[harmonic transition-state theory on RPBE//rev-vdW-DF2] SiHOH* dissociation into OH* and SiH* on Mo(321) (remark: further bonds break past the saddle): log10 of the forward rate coefficient in s⁻¹ at 200 °C = 9.1, log10 of the forward rate coefficient in s⁻¹ at 300 °C = 9.6, log10 of the forward rate coefficient in s⁻¹ at 400 °C = 10.0, log₁₀(k_−1/s⁻¹), reverse step, per site with θ = 1 for each reacting adsorbate, T = 300 °C = 4.0
[harmonic transition-state theory on RPBE//rev-vdW-DF2] the reaction Ru(CO)3* → Ru(CO)2* + CO* on Ru(10-15): log10 of the forward rate coefficient in s⁻¹ at 200 °C = 13.0, log10 of the forward rate coefficient in s⁻¹ at 300 °C = 13.1, log10 of the forward rate coefficient in s⁻¹ at 400 °C = 13.1, log₁₀(k_−1/s⁻¹), reverse step, per site with θ = 1 for each reacting adsorbate, T = 300 °C = 12.1
[harmonic transition-state theory on rev-vdW-DF2] reaction Ir(acac)* → Ir* + acac* on Ir(111), acac: acetylacetonate (remark: this method missed its lab check on barriers): log10 of the forward rate coefficient in s⁻¹ at 200 °C = 0.5, log10 of the forward rate coefficient in s⁻¹ at 300 °C = 2.8, log10 of the forward rate coefficient in s⁻¹ at 400 °C = 4.5, log₁₀(k_−1/s⁻¹), reverse step, per site with θ = 1 for each reacting adsorbate, T = 300 °C = 7.7